Task: estimate the r²SCAN result for an In atom (bonded to 5 O; to 6 O without the defect; 2.49 Å from the defect) at an O vacancy holding one H (charge +1; as H on metal; the missing O was bonded to 3 In and 1 Zn; nearest metals In at 1.9 Å, In at 2.5 Å, In at 2.5 Å, Zn at 2.6 Å and In at 3.3 Å) in amorphous oxide with a metal composition of In:Ga:Zn = 5:1:3 (remark: not checked against measurements; a learned potential made the glass; includes a lasting rearrangement of the glass; without the cell's charged background, about 0.2 eV higher per unit of positive charge; with the core hole its sign may differ).
Answer: initial-state In 1s binding-energy shift (relative to its element's mean in the defect-free film) -0.23 eV and initial-state In 1s binding-energy shift (relative to the same atom without the defect) 0.17 eV

Q: What does LAK ΔSCF on r2SCAN geometries give for an In atom (with a share of the trapped electrons; neighbours O at 2.07, 2.15, 2.41 and 2.58 Å; nearest metal Ga at 2.64 Å; 1.35 Å from the defect) at an O vacancy (charge 0; the missing O was bonded to 3 In and 1 Ga; nearest metals In at 1.3 Å, Ga at 2.0 Å, In at 2.4 Å, In at 2.5 Å and Zn at 3.1 Å) in amorphous oxide with a metal composition of In:Ga:Zn = 1:2:1 (remark: not checked against measurements; a learned potential made the glass)?
A: The core-level In 3d binding-energy shift (relative to its element's mean in the defect-free film) is 0.14 eV.

Task: estimate the r2SCAN-D4//ωB97X-D3(BJ) result for the homogeneous gas-phase protolytic reaction between TiF$_4$ and HI producing TiF$_3$I and HF (remark: the same calculation in ωB97M-V missed its lab check on transition metals' reaction enthalpies).
Answer: reaction enthalpy at 298 K 42.2 kJ/mol

Q: What does r2SCAN-D4//ωB97X-D3(BJ) give for gaseous CF2ClI (name: chlorodifluoroiodomethane) (remark: this method's mean absolute error is over its lab check's limit)?
A: The vertical ionization energy is 10.00 eV.

Task: estimate the LDA on r2SCAN+rVV10 geometries result for a RhAl(110)/Pca2_1-Hf$_{0.5}$Zr$_{0.5}$O$_2$(001)/RhAl(110) heterostructure under short-circuit boundary conditions (t$_{FE}$ = 8 cation layers, ordered alloy, RhAl (CsCl type) strained to match the FE, single domain, abrupt electrode/FE interfaces, P = 0 for cubic fluorite) (remark: not checked against measurements).
Answer: out-of-plane electric field in the film (negative if it opposes the polarization) 2.1 MV/cm

Q: What does scalar-relativistic LDA give for a neutral Ca atom interacting with a neutral Tc atom in vacuum (state: lowest found, energy reference: free atoms) (remark: not checked against measurements)?
A: The interaction energy (1.2 Å apart) is 41.98 eV, the interaction energy (1.3 Å apart) is 24.98 eV, the interaction energy (1.4 Å apart) is 14.06 eV, the interaction energy (1.5 Å apart) is 7.164 eV, the interaction energy (1.6 Å apart) is 2.990 eV and the interaction energy (1.8 Å apart) is -0.621 eV.

Q: What does ωB97X-D3(BJ) give for the insertion SiH$_2$Cl$_2$(g) + SiCl$_2$(g) → SiH$_2$ClSiCl$_3$(g)?
A: The reaction entropy at 298 K and 1 bar is -163.1 J/(mol K) and the zero-point contribution to the reaction enthalpy is 4.7 kJ/mol.

Q: What does transition-state theory on r2SCAN+rVV10 give for the reaction O-H* + Ru(EtCp)2 → O-Ru(EtCp)* + EtCpH (Ru(EtCp)2 = bis(ethylcyclopentadienyl)ruthenium) at a full inhibitor layer of trimethoxy(propyl)silane (bound by Si(nPr)(OMe)3 + H* → SiC5H13O2* + CH4O; 2.5 per nm²), less one molecule per cell, on amorphous HfO2 with 6.7 OH per nm² (1.19 nm² cell, gas at 10 Pa) (remark: not checked against measurements; a surface atom is drawn up, over an unknown barrier; an unconfirmed saddle; one patch of a glass that a learned potential made; the separated products may be too high; with estimated vibrations)?
A: The log10 of the net rate per site in s⁻¹, ignoring competing reactions (150 °C) is -33.4, the log10 of the net rate per site in s⁻¹, ignoring competing reactions (250 °C) is -26.3 and the log10 of the net rate per site in s⁻¹, ignoring competing reactions (350 °C) is -21.5.

Task: estimate the a collision-limit estimate on ωB97M-V//PBE0-D3(BJ) result for the gas-phase reaction GeMe3(NHiPr) → GeMe3 + NHiPr (remark: not checked against measurements).
Answer: log10 of an upper bound on the high-pressure rate constant in s⁻¹ (200 °C) -18.1, log10 of an upper bound on the high-pressure rate constant in s⁻¹ (300 °C) -11.5 and log10 of an upper bound on the high-pressure rate constant in s⁻¹ (400 °C) -6.8

Task: estimate the r2SCAN-D4//ωB97X-D3(BJ) result for the gas-phase dissociative ionization e⁻ + SiOCl2 → SiCl2⁺ + O + 2 e⁻ (remark: not checked against measurements).
Answer: thermochemical threshold energy at 0 K 14.95 eV

Task: estimate the r²SCAN result for an O atom (bonded to 1 In, 1 Ga and 1 Zn; to 1 In, 1 Ga and 2 Zn without the defect; 2.60 Å from the defect) at interstitial H (charge -1; as a hydroxyl; nearest metals Zn at 2.2 Å, Zn at 2.4 Å, Zn at 2.4 Å, Ga at 2.6 Å and In at 2.9 Å) in amorphous oxide with a metal composition of In:Ga:Zn = 1:1:4 (remark: such values missed their lab check; a learned potential made the glass; it may ionize in a larger cell; metals trap two of the electrons, and in HSE06 such forms are almost never as stable as charge +1).
Answer: quadrupole coupling C_Q of ¹⁷O 4.45 MHz and field-gradient asymmetry η 0.34

Q: What does r2SCAN+rVV10 give for MoOCl$_4$/(2×2)-O/Ru(0001) with a quarter monolayer of hcp-site O (intact molecule, surface coverage 0.99 nm^-2) (remark: at best metastable, as a reacted form is lower in r2SCAN+rVV10)?
A: The shortest bond from adsorbate Cl to surface Ru is 2.44 Å, the shortest bond from adsorbate O to surface Ru is 2.13 Å, the shortest bond from adsorbate Mo to surface O is 2.06 Å, the largest change in Mo-Cl bond length on adsorption is 0.363 Å and the largest change in Mo-O bond length on adsorption is 0.090 Å.

Task: estimate the r2SCAN+rVV10 result for Ti substituting for Si at the coincidence interface of C54 TiSi2(001) with two sheets of graphene (most stable site, one antisite atom per 0.59 nm², matched at 1:4 surface cells, rotated by 0.1°, graphene strained by -2.8% and -3.4%, with a the shortest axis and c the longest) (remark: an idealized interface, with no sites tried inside the graphene).
Answer: shortest Ti-Si distance from the antisite atom 2.54 Å, shortest Ti-Ti distance from the antisite atom 2.88 Å, shortest Ti-C distance from the antisite atom 3.09 Å, Bader charge of the Ti antisite atom 1.17 e and Voronoi volume of the Ti antisite atom 17.5 Å³

Task: estimate the DD-PBE0 on r2SCAN geometries result for one extra Rh atom in 7% F fluorosilicate glass (SiOF) (E$_F$ halfway between the valence and conduction band edges) (remark: not checked against measurements; the glass is a bond-switching model).
Answer: most stable charge state 1 e

Task: estimate the rev-vdW-DF2 result for Si$_2$* on Si-terminated TaSi$_2$(10-12) (remark: this method missed its lab check; the surface itself rearranges).
Answer: formation energy (against SiH4(g) and H2(g)) -1.00 eV

Task: estimate the RPBE-D3//r2SCAN+rVV10 result for 1,3-dimethylimidazol-2-ylidene adsorbed on α-cristobalite SiO2(101) with 2.4 OSiMe3 and 2.4 OH per nm² (intact molecule, surface coverage 0.61 nm^-2) (remark: not checked against measurements; distant slab atoms move, so it may depend on the cell's size; one of several forms of this termination).
Answer: adsorption energy (negative if bound) -1.02 eV

Task: estimate the RPBE on r2SCAN+rVV10 geometries result for a shorted FeCAP made of (001)-oriented Pca21 Hf$_{0.5}$Zr$_{0.5}$O$_2$ and W(110) electrodes (bcc tungsten constrained to the film's in-plane cell, ordered alloy 8 cationic layers thick, one domain, sharp interfaces, 1/6 surplus oxygen per outer-layer cation on the top-electrode side, polarization defined against cubic fluorite and pointing away from that side) (remark: the same calculation in HSE06 missed its lab check).
Answer: electron barrier (interface that the polarization points away from) 1.42 eV, electron barrier (interface that the polarization points toward) 1.69 eV, hole barrier (interface that the polarization points away from) 2.73 eV and hole barrier (interface that the polarization points toward) 2.47 eV

Task: estimate the PBEsol ΔSCF on r2SCAN+rVV10 geometries result for a C atom (in C5H7O2; bonded to H and 2 C) of reacted acetylacetone (enol) (split into C5H7O2 (on Zn) and H (on O)) on hydroxylated wurtzite ZnO(0001), with 5.6 bridging OH per nm² (coverage 0.92 per nm²) (remark: not checked against measurements; the slab has an unscreened polarization field; other products may be lower).
Answer: core-level C 1s binding-energy shift (relative to C bonded to H and 2 C in gaseous Hacac) -2.35 eV

Task: estimate the rev-vdW-DF2 result for the reaction AlH2(acac)* → AlH2* + acac* on Al-terminated RuAl(100) (acac: acetylacetonate) (remark: this method missed its lab check; an earlier saddle may be higher).
Answer: activation barrier from the adsorbed reactant 1.56 eV and energy of the transition state relative to the gas-phase reactant -1.37 eV

Task: estimate the r2SCAN with HSE06 band edges result for a W interstitial defect ($\mathrm{W_{i}}$) in wurtzite aluminum nitride (dopant-favourable growth limit, μ_W − μ_W(elemental) = 0 eV) (remark: a lower state may be missing; the guest may have taken a host atom's site; an unsure finite-size correction; not checked against measurements).
Answer: formation energy with Fermi level at valence band top (charge +5) 1.11 eV and formation energy with Fermi level at valence band top (charge +4) 1.57 eV

Task: estimate the B2GP-PLYP-D3(BJ)//ωB97X-D3(BJ) result for the gas-phase ion-pair formation e⁻ + Hf(vinyl)Cl3 → Hf(vinyl)Cl2⁺ + Cl⁻ + e⁻ (remark: not checked against measurements).
Answer: thermochemical threshold energy at 0 K 8.70 eV

Task: estimate the r2SCAN+rVV10 result for O on As's site in free-standing monolayer arsenene (buckled honeycomb) (remark: depends on the cell's size; not checked against measurements).
Answer: formation energy when neutral (from O2 gas and solid As) -0.34 eV and formation energy when neutral (with As from the monolayer itself and the rest from the elements) -0.25 eV

Q: What does HSE06-D3(BJ) on r2SCAN+rVV10 geometries give for one H2S molecule on free-standing monolayer h-BN with a triangular nine-atom hole (six B and three N) whose 9 rim atoms each carry one H (remark: r2SCAN+rVV10 missed its lab check on the few such cases measured)?
A: The adsorption energy (in its physisorption well, negative if bound) is -0.360 eV.

Q: What does B2GP-PLYP-D3(BJ)//ωB97X-D3(BJ) give for the gas-phase dissociative electron attachment e⁻ + SnMeEt → SnEt + CH3⁻ (remark: not checked against measurements)?
A: The thermochemical threshold energy at 0 K is 2.37 eV.